First-principles data

Task: estimate the ωB97M-V/SMD//B3LYP-D4 with 12 explicit outer waters plus a DLPNO-CCSD(T) correction found without them result for the formation of [Ge(C2H2O3)(OH)3]⁻ and 2 H2O from [Ge(OH)5]⁻ and C2H4O3 in water (ligand, in any protonation state: glycolate) (remark: not checked against measurements, and ωB97M-V/SMD's mean absolute error on binding constants is 2.5 log units).
Answer: decimal logarithm of the equilibrium constant K at 25 °C 11.1

Q: What does r2SCAN-D4/SMD//B3LYP-D4 with 12 explicit outer waters give for the aqueous equilibrium [TiO(OH)4]²⁻ + C6H5NO2 ⇌ [TiO(C6H4NO2)(OH)3]²⁻ + H2O (ligand, in any protonation state: picolinate) (remark: not checked against measurements, and ωB97M-V/SMD's mean absolute error on binding constants is 2.5 log units)?
A: The decimal logarithm of the equilibrium constant K at 25 °C is 5.0.

Task: estimate the ωB97M-V/SMD//B3LYP-D4 with no outer waters result for the aqueous-phase ligand exchange between [CrO2(OH)2] and C4H6O6 yielding [CrO2(C4H5O6)(OH)] + H2O (ligand, in any protonation state: L-tartrate) (remark: not checked against measurements, and ωB97M-V/SMD's mean absolute error on binding constants is 9.3 log units).
Answer: decimal logarithm of the equilibrium constant K at 25 °C -1.7 and ΔrG⦵(25 °C) 9.5 kJ/mol

Task: estimate the DLPNO-CCSD(T)/CBS//B3LYP-D4 plus ωB97M-V/SMD solvation with no outer waters result for the aqueous-phase ligand exchange between [As(C2H4NO2)(OH)2] and C2H5NO2 yielding [As(C2H4NO2)2(OH)] + H2O (ligand, in any protonation state: glycinate) (remark: not checked against measurements, and ωB97M-V/SMD's mean absolute error on binding constants is 9.3 log units).
Answer: decimal logarithm of the equilibrium constant K at 25 °C -3.8